First-principles data

| Compound | Symmetry | Theory | Result |
|---|---|---|---|
| Zr4AsN3 | #194 | r2SCAN | real part of the dielectric function at 633 nm -15; imaginary dielectric function ε2(633 nm) 20 |
| SrMgSn2 | #123 | r2SCAN | DOS at EF with SOC 0.37 per eV per atom |